DFT results

Calculations on K2SeBr2Cl4 (space group I4/m) with r2SCAN+rVV10 yield a magnetization M of 0.00 μ_B/atom.
With r²SCAN, we obtain for Sr4NiAu (space group P21/c) a calculated density of 4.47 g/cm^3, a decomposition energy ΔE_d (compound minus competing phases) of 44 meV atom⁻¹, a cohesive energy per atom of 2.81 eV per atom and a DOS at E_F of 0.69 per eV per atom.